Task: estimate the PW91 result for cubic HfO$_2$ (remark: doubtful: it includes the strain energy of another functional's geometry).
Answer: total energy with respect to the Pca21 structure 62.28 meV per atom